First-principles data

With HLE17, we obtain for Al2WO6 [P-31m] a calculated band-gap energy of 2.5 eV. Calculations on the (110) surface of cubic Mg3Tb [Fm-3m, no. 225] (5.1 Å film) with MACE-MPA-0 (machine-learned potential) yield a surface formation energy of 0.8 J/m^2. With HSE03, we obtain for the (10-10) surface of rhombohedral AuNi2PtSc4 [R-3m, no. 166] (6.6 Å film) (remark: doubtful: it includes the strain energy of another functional's geometry) a surface formation energy of 1.4 J/m^2. With r2SCAN meta-GGA, we obtain for orthorhombic Rh2Ta [Pnma, no. 62] a volume of 15 Å³ per atom. With HSE12s+SOC, we obtain for a film, in (0001) orientation, of InSn3 (about 11 Å thick) (remark: doubtful: this k-mesh is coarse for a metal) a work function φ of 4.1 eV. Calculations on the (110) surface of Zr3Fe2Ir [P4/mmm] (9.0 Å film) with HISS yield a density of electronic states g(E) within roughly 0.2 eV on either side of the Fermi level of 0.373 states/eV per atom, a DOS spin polarization near EF of 32.77 % and a maximum site-projected spin moment of 2.883 μ_B. With AM05, we obtain for trigonal Co6CuNi7 [P3m1, no. 156] (remark: doubtful: it includes the strain energy of another functional's geometry) a ΔEf of 0.0 eV atom⁻¹. Calculations on Ag_Mg in cubic Bi3Mg4 [I-43d, no. 220] (6.25% Ag) with r²SCAN+SOC yield a density of electronic states g(E) within roughly 0.4 eV on either side of the Fermi level of 0.407 states/eV per atom. With HSE06 hybrid DFT, we obtain for the (010) surface of orthorhombic GaNOZn [Pmc21, no. 26] (5.6 Å film) an average distance from each atom to its closest neighbor of 1.853 Å, a film thickness measured between the outermost atomic centers of 3.671 Å and a shortest nearest-neighbor distance of 1.819 Å. With r2SCAN meta-GGA, we obtain for the (110) surface of WIr2Al [P4/mmm] (4.0 Å film) a surface formation energy of 3.0 J/m^2. With PBEsol+D3(BJ)+U, we obtain for Rb_Ba in hexagonal barium silicide [P6/mmm, no. 191] (1 in 12) a density of electronic states g(E) within roughly 0.4 eV on either side of the Fermi level of 0.529 states/eV per atom. Calculations on a film, in (001) orientation, of calcium dioxide (about 14 Å thick, with Sr for the outermost Ca) with r2SCAN meta-GGA yield a VBM depth below vacuum of 3.0 eV. Calculations on the (11-20) surface of RbScTe2 [P63/mmc] (6.4 Å film) with GGA-PBEsol yield a CBM depth below vacuum of 3.3 eV. With PET-OMat-S (machine-learned potential), we obtain for neutral C_i in rhombohedral Al2Fe5 [R-3m, no. 166] (28-atom cell, Fe-rich) a formation energy E_f of 1.1 eV. With HSE06 hybrid DFT, we obtain for neutral Nb_i in monoclinic yttrium orthoniobate [P2/c, no. 13] (24-atom cell) a max. displacement of host atoms of 0.263 Å. Calculations on a freestanding sheet of monoclinic Br6GeMn2 [C2/m, no. 12] (2 layers) with r²SCAN+rVV10 yield an average distance from each atom to its closest neighbor of 2.698 Å, a thickness d from the bottommost to the topmost atom of 9.473 Å and an average layer-to-layer distance of 6.294 Å.